## low-density non-crystalline InGaZnO4 (mass density 5.24 g/cm³), Zn atom (bonded to 4 O; 2.45 Å from the defect) at interstitial H (charge +1; as a hydroxyl; nearest metals Zn at 2.5 Å, In at 2.7 Å, Ga at 3.2 Å, Ga at 3.4 Å and Zn at 3.5 Å)
HSE06 on r²SCAN geometries results
remark: such values missed their lab check; a learned potential made the glass
⁶⁷Zn quadrupole coupling C_Q (eQV_zz/h): 20.8 MHz

## low-cristobalite SiO2 (101) facet terminated by single silanols at 4.9/nm², N atom (in C2H6NSi; bonded to 2 C and Si; accepting an H bond from O) of the adsorbed product of the step O-SiH(NMe2)2* → O-SiH(NMeCH2)* + HNMe2 (earlier: SiH(NMe2)3 binds at O-H and loses NMe2 as HNMe2), adsorption density 0.61 nm⁻²
HSE06 ΔSCF on r²SCAN+rVV10 geometries results
remark: not checked against measurements; the product may have lower forms
N 1s CLS (ref.: N bonded to 2 C and Si in SiH(NMe2)3 gas): 0.69 eV